Calculated properties

| Formula | Space group | System | Method | Result |
|---|---|---|---|---|
| Al3Ti4 | P6/mmm | - | r²SCAN | reflectance (450 nm) 51 %; reflectance (550 nm) 57 %; reflectance (633 nm) 58 %; reflectance (650 nm) 59 % |
| AuLa2Rh3Sn4 | P-4m2 | - | r²SCAN | mean Bader basin volume (La) 23.1 Å³; mean Bader basin volume (Rh) 22.9 Å³; mean Bader basin volume (Au) 24.4 Å³; mean Bader basin volume (Sn) 21.3 Å³ |
| Na3PaTe6U2 | C2/m | - | r²SCAN+rVV10 | mean Bader charge (Na) 0.85 e; mean Bader charge (Pa) 1.79 e; mean Bader charge (U) 1.63 e; mean Bader charge (Te) -1.27 e |
| C18H20Cl6N2O2Pt | P-1 | - | r²SCAN+rVV10 | field gradient Vzz (N) 2.45 ×10²¹ V/m²; field gradient's asymmetry (N) 0.21; quadrupole coupling size (N) 1.21 MHz; highest NQR line (N) 0.975 MHz; field gradient Vzz (O) -14.0 ×10²¹ V/m²; field gradient's asymmetry (O) 0.83 |
| O6PdSb2 | P321 | Mössbauer hyperfine parameters of 121Sb | r²SCAN | mean isomer shift against InSb 7.17 mm/s |
| Y2Au4CdIn | P4/mmm | - | r²SCAN | interband ε2 (3 eV) 6.1; interband ε2 (5 eV) 6.6 |
| Pd2Pt4Bi | C2/m | - | r²SCAN | interband ε2 (3 eV) 12; interband ε2 (5 eV) 6.4 |
| Sr3PdGe3 | C2/m | - | r²SCAN | plasma frequency 2.52 eV; rms Fermi velocity 4.09 ×10⁵ m/s; resistivity times mean free path 35.0 ×10⁻¹⁶ Ω m²; lowest plasma frequency 1.07 eV; highest plasma frequency 3.44 eV; resistivity times mean free path along best axis 19.8 ×10⁻¹⁶ Ω m² |
| Ir6MnV | P4/mmm | - | r²SCAN | magnetisation 0.32 T; spin polarisation at Fermi level 43 % |
| Ni5SbTe2 | I4/mmm | - | r²SCAN+rVV10 | volume 16.9 Å³ per atom |
| Ta2Nb3 | C2/m | - | r²SCAN | unscreened plasma energy of free electrons 6.82 eV; least unscreened plasma energy over polarisations 6.52 eV; lowest plasmon 13.66 eV; plasmonic quality −ε1/ε2 at 633 nm 0.22; sunlight absorbed by an opaque piece 31 %; daylight through a 10 nm film 30 % |
| Y5Ru19P12 | P-62m | - | r²SCAN | states at the Fermi level 0.42 per eV per atom |
| MgTiZn4 | Pmmm | - | r²SCAN | elastic constant (C11) 145 GPa; elastic constant (C12) 32.9 GPa; elastic constant (C13) 52.0 GPa; elastic constant (C22) 202 GPa; elastic constant (C23) 52.4 GPa; elastic constant (C33) 181 GPa |
| Hf3NPt | Cmcm | - | r²SCAN | nearest neighbours (Hf–N) 2.27 Å; nearest neighbours (Hf–Pt) 2.75 Å |
| C13H18N2O | P21 | - | r²SCAN | r2SCAN gap without the coupling 3.42 eV |
| GePtU | Imm2 | - | r²SCAN | largest spin moment within a sphere 2.34 μB |
| MgAl3Ge3 | R-3 | - | r²SCAN | nearest neighbours (Al–Ge) 2.51 Å; nearest neighbours (Mg–Ge) 2.84 Å |
| CoInPtTi | F-43m | - | r²SCAN | states at Fermi level with spin-orbit coupling 0.24 per eV per atom |
| InGaBr2 | P21/m | - | r²SCAN+rVV10 shifted to the HSE06 gap | refractive index at long wavelengths 2.73; electronic permittivity 7.43; refractive index at 589 nm 3.16; birefringence at long wavelengths 0.234; birefringence at 589 nm 0.435; onset of direct absorption at 1 per μm 1.79 eV |
| Ti4C2PS | P-6m2 | - | r²SCAN | mean Bader charge (Ti) 1.65 e; mean Bader charge (C) -1.99 e; mean Bader charge (P) -1.33 e; mean Bader charge (S) -1.29 e |
| CaMgOY2 | P4/mmm | - | r²SCAN | unscreened plasma energy of free electrons 2.04 eV; least unscreened plasma energy over polarisations 1.19 eV; lowest plasmon 8.36 eV; sunlight absorbed by an opaque piece 50 %; daylight through a 10 nm film 28 %; width of hyperbolic range 0.00 eV |
| Hf6PtTe2 | P-62m | - | r²SCAN | formation energy -0.62 eV per atom |
| BaCa3S4 | P6_3/mmc | - | r²SCAN+rVV10 | bulk over shear modulus 1.55; longitudinal sound speed 5.77 km/s; transverse sound speed 3.40 km/s; mean sound speed 3.77 km/s; Debye temperature 384 K; minimum lattice thermal conductivity 0.82 W/(m K) |
| Ca4PbSn | P4/mmm | - | r²SCAN | electron density of states mass 0.51 m_e; effective density of conduction states at 300 K 9.2e+18 per cm³; distance to the next conduction band 0.07 eV; hole mass 2.8 m_e; hole density of states mass 9.0 m_e; effective density of valence states at 300 K 6.7e+20 per cm³ |
| Cl6CsYZn | P312 | - | r²SCAN+rVV10 | formation energy -2.19 eV per atom |
| Ag3CaZn | I4mm | - | r²SCAN | plasma frequency 5.77 eV; rms Fermi velocity 8.32 ×10⁵ m/s; resistivity times mean free path 13.5 ×10⁻¹⁶ Ω m²; lowest plasma frequency 5.53 eV; highest plasma frequency 6.23 eV; resistivity times mean free path along best axis 11.9 ×10⁻¹⁶ Ω m² |
| FI6Li4Mn | F-43m | - | r²SCAN+U+rVV10 | magnetic moment 0.33 μB per atom |
| CuF6V | P-1 | - | r²SCAN | hole mass (at 3° from c) 3.3 m_e; hole mass (at 15° from a) 12 m_e; hole mass (at 15° from the normal to the ac plane) 15 m_e |
| BNaO3Rb2 | C2 | - | r²SCAN | electron mass (along b) 0.48 m_e; electron mass (at 19° from the normal to the bc plane) 0.49 m_e; electron mass (at 19° from c) 0.52 m_e |
| KCu2NbS4 | Ama2 | - | r²SCAN | shear modulus 11.2 GPa; Young's modulus 29.1 GPa; Poisson ratio 0.30; density 3.41 g/cm³; hydrostatic bulk modulus 22.7 GPa; universal anisotropy index 2.3 |
| O14RhSi2Sr8 | C2 | - | r²SCAN | mean Bader charge (Sr) 1.61 e; mean Bader charge (Rh) 1.50 e; mean Bader charge (Si) 3.28 e; mean Bader charge (O) -1.49 e |
| AsAu2BaBi | P2_1/m | - | r²SCAN+rVV10 | states at the Fermi level 0.25 per eV per atom |